DFT results

[r²SCAN] GaN in P63mc, interstitial Cu at the threading edge (a-type) dislocation, Burgers vector 1/3⟨11-20⟩, line along [0001], glide plane (1-100), core structure: 8 ring, one defect per 10.4 Å of line: d_min(Cu–X) in bulk, X = any neighboring atom, charge state +1 = 1.99 Å, q_Löwdin(Cu), bulk, defect charge +1 = 0.98 e
[r²SCAN] aluminum arsenide in No. 216, Cu_i at the As core of the full 60° dislocation, Burgers vector 1/2⟨110⟩, line along ⟨110⟩, glide plane (111), core structure: glide set, with a 5/7 ring and a single period, one defect per 16.1 Å of line: shortest interatomic distance to Cu at the core in charge state +1 = 2.27 Å, net atomic charge of Cu at the dislocation core from Löwdin population analysis, charge state +1 = 0.72 e, separation between the most favourable binding site and the centre of the dislocation core in charge state +1 = 0.7 Å, Voronoi excess volume, before segregation, of its most favourable core site at charge +1 = 0.5 %
[r²SCAN] zinc selenide in No. 216, Cu substituting for Zn at the Zn core of a 30° Shockley partial, Burgers vector 1/6⟨112⟩, line along ⟨110⟩, glide plane (111), core structure: glide set, unreconstructed, one defect per 16.0 Å of line: d_min(Cu–X) in bulk, X = any neighboring atom, charge state -1 = 2.41 Å, q_Löwdin(Cu), bulk, defect charge -1 = 0.65 e